bare Ru(0001), surface Ru atom (bonded to 9 Ru, and to 2 C of the adsorbate; 0.1 Å above the adsorbate-free surface's top heavy atom; one of 2 alike) beside intact adsorbed HfCp2Me2, coverage 0.99 per nm² by PBEsol ΔSCF on r2SCAN+rVV10 geometries (remark: its lab check passed, but had no case like this; at best metastable, as a reacted form is lower) → core-level Ru 3d5/2 binding energy (from the Fermi level, calibrated to one measured line) 279.69 eV, core-level Ru 3d5/2 binding-energy shift (relative to the substrate's own line) -0.31 eV